With RPBE ΔSCF on r2SCAN+rVV10 geometries, we obtain for a surface Cu atom (bonded to H and 9 Cu; level with the adsorbate-free surface's top heavy atom; one of 3 alike) beside reacted HI (split into I (on Cu) and H (on Cu)) on adsorbate-free Cu(111) (adsorbed at a surface density of 1.14 × 10¹⁴ per cm²) (remark: its lab check passed, but had no case like this; other products may be lower) an E_B(Cu 2p3/2) (E_F = 0, calibrated to one experimental line) of 932.71 eV and a Cu 2p3/2 core-level shift with respect to the substrate line of -0.10 eV.